First-principles data

Q: What does transition-state theory on ωB97M-V//r²SCAN+rVV10 give for the reaction [C8H17O3P]H* + HfCp(NMe2)3 → [C8H17O3P]Hf(C5H5)(NMe2)2* + HNMe2 (HfCp(NMe2)3 = (cyclopentadienyl)tris(dimethylamido)hafnium) at a full inhibitor layer of octylphosphonic acid (bound by OctPO3H2 + OH* → PC8H17O3* + H* + H2O; 5.0 per nm²) on amorphous HfO2 with 6.7 OH per nm² (1.19 nm² cell, gas at 10 Pa) (remark: not checked against measurements; from a constrained structure, not a true saddle; one patch of a glass that a learned potential made; the final products' energy is unknown; the reference layer relaxed to a lower form; with estimated vibrations)?
A: The log10 of the net turnover frequency in s⁻¹ at 150 °C, neglecting competing reactions is -83.1, the log10 of the net turnover frequency in s⁻¹ at 250 °C, neglecting competing reactions is -68.6 and the log10 of the net turnover frequency in s⁻¹ at 350 °C, neglecting competing reactions is -58.7.